Simulation summary

When La2Ni2Zn (Immm) is calculated with r2SCAN, the formation energy is -0.3 eV per atom.